Computed values

| formula | space group | method | result |
|---|---|---|---|
| gold copper mercury silicide AuCuHg2Si2 | F222 | DFT (PBEsol) | density 11.33 g/cm³; mean nearest-neighbor separation 2.677 Å; a 5.301 Å; unit-cell edge length b 8.329 Å; lattice parameter c 9.529 Å; average of the 13 shortest interatomic distances from the Hg site 3.022 Å |
| Al2SbPO8 | P222 | PBE+D3(BJ) | density 3.094 g/cm³; mean nearest-neighbor separation 1.725 Å; a 4.818 Å; unit-cell edge length b 5.382 Å; lattice parameter c 6.928 Å; average of the 4 shortest interatomic distances from the Sb site 1.928 Å |
| TiWAlC | P63mc | DFT-LDA | density 8.688 g/cm³; mean nearest-neighbor separation 2.251 Å |
| gallium aluminum phosphide Ga2AlP3 | P3m1 | DFT (PBE) | density 3.439 g/cm³; mean nearest-neighbor separation 2.382 Å; a 3.894 Å; lattice parameter c 9.534 Å; average of the 4 shortest interatomic distances from the P site 2.384 Å |
| W4AlNi intermetallic | R-3m | DFT (PBEsol) | density 13.57 g/cm³; mean nearest-neighbor separation 2.549 Å; a 3.789 Å; lattice parameter c 24.24 Å; average of the 8 shortest interatomic distances from the Al site 2.677 Å |
| Ga5BAs6 | Cm | DFT (PBE) | density 5.083 g/cm³; mean nearest-neighbor separation 2.324 Å; a 6.860 Å; unit-cell edge length b 11.90 Å; lattice parameter c 6.858 Å; angle between the a and c axes of the conventional cell 109.3 ° |
| Ir4SiPd | P-6m2 | DFT (PBE) | density 17.29 g/cm³; mean nearest-neighbor separation 2.551 Å; a 4.321 Å; lattice parameter c 5.364 Å; mean distance between the Ir site and its first-shell neighbors 2.768 Å |
| MgZnTe2 | Cm | DFT (PBEsol) | density 4.691 g/cm³; mean nearest-neighbor separation 2.669 Å; a 16.30 Å; unit-cell edge length b 4.394 Å; lattice parameter c 7.684 Å; angle between the a and c axes of the conventional cell 117.4 ° |
| barium lead ruthenium oxide BaPbRu2O6 | Imm2 | DFT (PBE) | density 8.240 g/cm³; mean nearest-neighbor separation 2.134 Å; a 5.677 Å; unit-cell edge length b 7.990 Å; lattice parameter c 5.710 Å; average of the 12 shortest interatomic distances from the Pb site 2.843 Å |
| Sc5AlN6 | C2/m | DFT (PBEsol) | density 4.340 g/cm³; mean nearest-neighbor separation 2.181 Å; a 16.16 Å; unit-cell edge length b 3.115 Å; lattice parameter c 5.407 Å; angle between the a and c axes of the conventional cell 109.2 ° |
| Cu2PtNi intermetallic | P3m1 | DFT (PBE) | density 12.22 g/cm³; mean nearest-neighbor separation 2.564 Å; a 2.655 Å; lattice parameter c 8.474 Å; average of the 12 shortest interatomic distances from the Cu site 2.621 Å |
| NbW7 intermetallic | Cmmm | r2SCAN meta-GGA | density 17.77 g/cm³; mean nearest-neighbor separation 2.738 Å; a 3.179 Å; unit-cell edge length b 4.496 Å; lattice parameter c 18.04 Å; average of the 8 shortest interatomic distances from the Nb site 2.786 Å |